Relaxed structures from a DFT study of H2 adsorbed on Al/Ir-terminated IrAl(110) precovered with 4.9 I per nm²

They can include metastable forms and reference structures, such as a clean host or a free molecule. Learned potentials proposed many of the starting structures, and made any amorphous part.

A slab (Al32H2I5Ir32), relaxed in rev-vdW-DF2 with the first 32 atoms held:
71
Lattice="10.4141 0 0 -3.4714 9.8185 0 0 0 25" pbc="T T F"
Ir 0.868 1.227 6
Al 3.471 1.227 6
Ir 6.075 1.227 6
Al 8.678 1.227 6
Al 0 3.682 6
Ir 2.603 3.682 6
Al 5.207 3.682 6
Ir 7.81 3.682 6
Ir -0.868 6.136 6
Al 1.736 6.136 6
Ir 4.339 6.136 6
Al 6.943 6.136 6
Al -1.736 8.591 6
Ir 0.868 8.591 6
Al 3.471 8.591 6
Ir 6.075 8.591 6
Al 0 0 8.126
Ir 2.603 0 8.126
Al 5.207 0 8.126
Ir 7.81 0 8.126
Ir -0.868 2.455 8.126
Al 1.736 2.455 8.126
Ir 4.339 2.455 8.126
Al 6.943 2.455 8.126
Al -1.736 4.909 8.126
Ir 0.868 4.909 8.126
Al 3.471 4.909 8.126
Ir 6.075 4.909 8.126
Ir -2.603 7.364 8.126
Al 0 7.364 8.126
Ir 2.603 7.364 8.126
Al 5.207 7.364 8.126
Ir 0.896 1.217 10.2
Ir 6.082 1.215 10.217
Al 8.692 1.218 10.234
Ir 2.611 3.676 10.225
Ir 7.824 3.679 10.217
Ir -0.855 6.113 10.222
Ir 4.348 6.131 10.225
Al -1.713 8.575 10.243
Ir 0.894 8.587 10.222
Ir 6.094 8.568 10.2
Al 3.492 1.218 10.296
Al 0.01 3.672 10.266
Al 5.213 3.678 10.258
Al 1.751 6.125 10.3
Al 6.959 6.12 10.296
Al 3.484 8.585 10.266
Ir -0.783 2.348 12.267
Ir 4.456 2.429 12.325
Ir 0.934 4.782 12.334
Ir 6.138 4.808 12.325
Ir -2.465 7.333 12.306
Ir 2.745 7.343 12.334
Ir -0.793 9.698 12.306
Ir 4.468 9.774 12.267
Al 1.825 2.369 12.442
Al 7.008 2.408 12.389
Al 0.129 7.272 12.397
Al 5.318 7.308 12.442
Al -3.414 9.778 12.385
Al 3.461 4.917 12.461
Al -1.712 4.87 12.556
Al 1.781 9.809 12.556
I 8.371 1.445 14.658
I 4.873 3.918 14.701
I -2.035 8.803 14.683
I -0.041 4.978 14.907
I 2.237 8.198 14.908
H -0.054 7.412 17.556
H -0.25 7.553 18.268

A slab (Al32H2I5Ir32), relaxed in rev-vdW-DF2 with the first 32 atoms held:
71
Lattice="10.4141 0 0 -3.4714 9.8185 0 0 0 25" pbc="T T F"
Ir 0.868 1.227 6
Al 3.471 1.227 6
Ir 6.075 1.227 6
Al 8.678 1.227 6
Al 0 3.682 6
Ir 2.603 3.682 6
Al 5.207 3.682 6
Ir 7.81 3.682 6
Ir -0.868 6.136 6
Al 1.736 6.136 6
Ir 4.339 6.136 6
Al 6.943 6.136 6
Al -1.736 8.591 6
Ir 0.868 8.591 6
Al 3.471 8.591 6
Ir 6.075 8.591 6
Al 0 0 8.126
Ir 2.603 0 8.126
Al 5.207 0 8.126
Ir 7.81 0 8.126
Ir -0.868 2.455 8.126
Al 1.736 2.455 8.126
Ir 4.339 2.455 8.126
Al 6.943 2.455 8.126
Al -1.736 4.909 8.126
Ir 0.868 4.909 8.126
Al 3.471 4.909 8.126
Ir 6.075 4.909 8.126
Ir -2.603 7.364 8.126
Al 0 7.364 8.126
Ir 2.603 7.364 8.126
Al 5.207 7.364 8.126
Ir 0.882 1.224 10.217
Ir 6.083 1.221 10.226
Ir 2.616 3.659 10.222
Ir 7.819 3.677 10.225
Ir -0.849 6.114 10.2
Al 1.759 6.121 10.242
Ir 4.365 6.132 10.222
Al -1.722 8.582 10.234
Ir 0.896 8.581 10.201
Ir 6.082 8.579 10.217
Al 3.482 1.218 10.267
Al 8.684 1.222 10.258
Al 0.015 3.666 10.293
Al 5.222 3.671 10.301
Al 6.955 6.13 10.267
Al 3.492 8.581 10.297
Ir 4.407 2.328 12.336
Ir -0.805 2.353 12.323
Ir 1.004 4.878 12.303
Ir 6.217 4.89 12.335
Ir 2.677 7.243 12.308
Ir -2.475 7.32 12.267
Ir -0.782 9.712 12.268
Ir 4.455 9.793 12.326
Al 3.6 4.818 12.396
Al -1.625 4.854 12.44
Al 0.057 7.323 12.385
Al 1.826 9.732 12.447
Al -3.406 9.772 12.389
Al 1.758 2.414 12.549
Al 6.933 2.462 12.462
Al 5.252 7.355 12.558
I 8.359 1.472 14.699
I 1.429 6.331 14.679
I -2.036 8.815 14.659
I 3.41 2.558 14.901
I 5.716 5.749 14.91
H 5.163 0.051 16.149
H 2.169 9.299 16.271

A slab (Al32H2I5Ir32), relaxed in rev-vdW-DF2 with the first 32 atoms held:
71
Lattice="10.4141 0 0 -3.4714 9.8185 0 0 0 25" pbc="T T F"
Ir 0.868 1.227 6
Al 3.471 1.227 6
Ir 6.075 1.227 6
Al 8.678 1.227 6
Al 0 3.682 6
Ir 2.603 3.682 6
Al 5.207 3.682 6
Ir 7.81 3.682 6
Ir -0.868 6.136 6
Al 1.736 6.136 6
Ir 4.339 6.136 6
Al 6.943 6.136 6
Al -1.736 8.591 6
Ir 0.868 8.591 6
Al 3.471 8.591 6
Ir 6.075 8.591 6
Al 0 0 8.126
Ir 2.603 0 8.126
Al 5.207 0 8.126
Ir 7.81 0 8.126
Ir -0.868 2.455 8.126
Al 1.736 2.455 8.126
Ir 4.339 2.455 8.126
Al 6.943 2.455 8.126
Al -1.736 4.909 8.126
Ir 0.868 4.909 8.126
Al 3.471 4.909 8.126
Ir 6.075 4.909 8.126
Ir -2.603 7.364 8.126
Al 0 7.364 8.126
Ir 2.603 7.364 8.126
Al 5.207 7.364 8.126
Ir 0.896 1.217 10.201
Ir 6.082 1.215 10.218
Al 8.692 1.218 10.234
Ir 2.611 3.675 10.225
Ir 7.824 3.679 10.217
Ir -0.855 6.113 10.222
Ir 4.348 6.131 10.225
Al -1.712 8.575 10.243
Ir 0.894 8.587 10.222
Ir 6.094 8.569 10.2
Al 3.492 1.218 10.297
Al 0.01 3.672 10.266
Al 5.213 3.677 10.258
Al 1.751 6.125 10.3
Al 6.959 6.12 10.295
Al 3.484 8.585 10.266
Ir -0.783 2.348 12.267
Ir 4.456 2.429 12.327
Ir 0.934 4.782 12.335
Ir 6.139 4.808 12.324
Ir -2.465 7.332 12.306
Ir 2.745 7.344 12.334
Ir -0.793 9.698 12.308
Ir 4.468 9.773 12.267
Al 1.825 2.368 12.444
Al 7.008 2.408 12.389
Al 0.13 7.272 12.397
Al 5.318 7.308 12.44
Al -3.414 9.777 12.384
Al 3.461 4.917 12.46
Al -1.711 4.869 12.556
Al 1.781 9.809 12.556
I 8.37 1.444 14.658
I 4.879 3.931 14.697
I -2.043 8.794 14.681
I -0.042 4.979 14.908
I 2.24 8.193 14.909
H 3.807 0.943 16.466
H 3.508 1.267 17.075

A slab (Al32H2I5Ir32), relaxed in rev-vdW-DF2 with the first 32 atoms held:
71
Lattice="10.4141 0 0 -3.4714 9.8185 0 0 0 25" pbc="T T F"
Ir 0.868 1.227 6
Al 3.471 1.227 6
Ir 6.075 1.227 6
Al 8.678 1.227 6
Al 0 3.682 6
Ir 2.603 3.682 6
Al 5.207 3.682 6
Ir 7.81 3.682 6
Ir -0.868 6.136 6
Al 1.736 6.136 6
Ir 4.339 6.136 6
Al 6.943 6.136 6
Al -1.736 8.591 6
Ir 0.868 8.591 6
Al 3.471 8.591 6
Ir 6.075 8.591 6
Al 0 0 8.126
Ir 2.603 0 8.126
Al 5.207 0 8.126
Ir 7.81 0 8.126
Ir -0.868 2.455 8.126
Al 1.736 2.455 8.126
Ir 4.339 2.455 8.126
Al 6.943 2.455 8.126
Al -1.736 4.909 8.126
Ir 0.868 4.909 8.126
Al 3.471 4.909 8.126
Ir 6.075 4.909 8.126
Ir -2.603 7.364 8.126
Al 0 7.364 8.126
Ir 2.603 7.364 8.126
Al 5.207 7.364 8.126
Ir 0.876 1.222 10.226
Ir 6.088 1.204 10.222
Ir 2.622 3.659 10.201
Al 5.23 3.665 10.242
Ir 7.837 3.677 10.222
Ir -0.86 6.124 10.217
Al 1.749 6.126 10.234
Ir 4.367 6.126 10.2
Ir 0.882 8.588 10.217
Ir 6.082 8.585 10.225
Al 3.487 1.212 10.297
Al 8.694 1.216 10.301
Al 0.012 3.675 10.267
Al 6.963 6.128 10.293
Al -1.729 8.588 10.258
Al 3.481 8.582 10.267
Ir -0.726 2.433 12.336
Ir 4.478 2.425 12.308
Ir 6.15 4.791 12.303
Ir 0.996 4.864 12.268
Ir -2.487 7.338 12.323
Ir 2.688 7.257 12.267
Ir -0.805 9.717 12.326
Ir 4.405 9.691 12.335
Al 1.847 2.398 12.447
Al 7.072 2.364 12.396
Al 3.529 4.869 12.385
Al 0.066 7.317 12.389
Al 5.296 7.278 12.44
Al 10.404 0.007 12.462
Al -1.69 4.901 12.55
Al 1.759 9.779 12.558
I 4.922 3.906 14.679
I 1.425 6.345 14.659
I -2.073 8.81 14.698
I 6.899 0.06 14.909
I 9.143 3.296 14.902
H 1.695 2.451 16.164
H 2.394 2.186 16.255

A slab (Al32H2I5Ir32), relaxed in rev-vdW-DF2 with the first 32 atoms held:
71
Lattice="10.4141 0 0 -3.4714 9.8185 0 0 0 25" pbc="T T F"
Ir 0.868 1.227 6
Al 3.471 1.227 6
Ir 6.075 1.227 6
Al 8.678 1.227 6
Al 0 3.682 6
Ir 2.603 3.682 6
Al 5.207 3.682 6
Ir 7.81 3.682 6
Ir -0.868 6.136 6
Al 1.736 6.136 6
Ir 4.339 6.136 6
Al 6.943 6.136 6
Al -1.736 8.591 6
Ir 0.868 8.591 6
Al 3.471 8.591 6
Ir 6.075 8.591 6
Al 0 0 8.126
Ir 2.603 0 8.126
Al 5.207 0 8.126
Ir 7.81 0 8.126
Ir -0.868 2.455 8.126
Al 1.736 2.455 8.126
Ir 4.339 2.455 8.126
Al 6.943 2.455 8.126
Al -1.736 4.909 8.126
Ir 0.868 4.909 8.126
Al 3.471 4.909 8.126
Ir 6.075 4.909 8.126
Ir -2.603 7.364 8.126
Al 0 7.364 8.126
Ir 2.603 7.364 8.126
Al 5.207 7.364 8.126
Ir 0.875 1.215 10.217
Al 3.485 1.217 10.234
Ir 6.102 1.217 10.2
Ir 2.617 3.679 10.218
Ir 7.818 3.676 10.225
Ir -0.859 6.131 10.226
Ir 4.352 6.113 10.222
Ir 0.887 8.568 10.201
Al 3.494 8.574 10.242
Ir 6.101 8.587 10.222
Al 8.699 1.218 10.293
Al 0.006 3.678 10.258
Al 5.217 3.672 10.267
Al 1.752 6.121 10.298
Al 6.958 6.126 10.301
Al -1.723 8.584 10.267
Ir 4.424 2.348 12.267
Ir -0.751 2.429 12.323
Ir 0.93 4.808 12.327
Ir 6.141 4.782 12.335
Ir -2.461 7.342 12.336
Ir 2.742 7.334 12.308
Ir 4.414 9.7 12.303
Ir -0.739 9.773 12.268
Al 1.802 2.408 12.388
Al 7.032 2.369 12.44
Al 0.112 7.308 12.447
Al 5.336 7.273 12.396
Al 1.794 9.778 12.385
Al 8.668 4.916 12.462
Al 3.494 4.87 12.558
Al -3.425 9.81 12.551
I 3.16 1.438 14.659
I -0.339 3.899 14.698
I 3.186 8.816 14.679
I 5.164 4.97 14.91
I 7.411 8.204 14.903
H -0.012 7.342 16.196
H 0.681 7.06 16.281
